CoFe₂TeSe₂ [Pmmn, No. 59] by Meep, on r2SCAN with the gap of HSE06 → extinction ratio of the wire-grid polariser at a wavelength of 193 nm 51.3 dB, TM transmittance of the wire-grid polarizer at 193 nm 28 %
Li₂Ba₆AgRe₃N₁₂ [P2₁/m, No. 11] by Meep, on r2SCAN with the gap of HSE06 → extinction ratio of the wire-grid polariser at a wavelength of 193 nm 50.1 dB, TM transmittance of the wire-grid polarizer at 193 nm 27 %